{"formula": "YAlSi", "sg": "I41md", "xc": "r2SCAN", "resistivity–mean free path product along the worst axis [×10⁻¹⁶ Ω m²]": 200}
{"formula": "CaAg2Sn3", "sg": "Immm", "xc": "r2SCAN", "resistivity–mean free path product along the worst axis [×10⁻¹⁶ Ω m²]": 29.1}
{"formula": "TiTa2Pd", "sg": "P4mm", "xc": "r2SCAN", "resistivity–mean free path product along the worst axis [×10⁻¹⁶ Ω m²]": 14.7}
{"formula": "RhPt₃Al₂", "sg": "Pmc2₁, no. 26", "xc": "r2SCAN", "resistivity–mean free path product along the worst axis [×10⁻¹⁶ Ω m²]": 25.2}